crystal, system, functional, outward relaxation of surface O atoms relative to the slab center [Å]
beta-CoO4S, "(100) face, top layer O, then S and 3 O", r²SCAN+U, -0.05